Computed values

We ran PBEsol ΔSCF on r2SCAN+rVV10 geometries on an S atom (bonded to H and C, and to Ti of the surface) of intact adsorbed EtSH on clean C54 TiSi2(001) surface (coverage 0.64 per nm²) (remark: not checked against measurements; the thin slab distorts; the surface is metastable, as it has a lower form) and found that its core-level S 2p3/2 binding-energy shift (relative to S bonded to H and C in gaseous EtSH, after adding the adsorbate-free surface's work function) is -1.50 eV.